- amorphous Ga-Zn oxide (Ga:Zn = 1:5), Zn atom (neighbours O at 1.96, 1.97 and 2.15 Å; H at 1.65 Å; nearest metal Zn at 2.80 Å; 1.65 Å from the defect) at an O vacancy holding one H (charge -1; as H on metal; the missing O was bonded to 4 Zn; nearest metals Zn at 1.6 Å, Zn at 1.8 Å, Zn at 2.1 Å, Zn at 2.3 Å and Zn at 3.1 Å): r2SCAN ΔSCF (remark: not checked against measurements; a learned potential made the glass; it may ionize in a larger cell; metals trap two of the electrons, and in HSE06 such forms are almost never as stable as charge +1; without the cell's charged background, about 0.2 eV higher per unit of positive charge) Zn 2p BE shift vs. mean Zn BE of the defect-free film 0.30 eV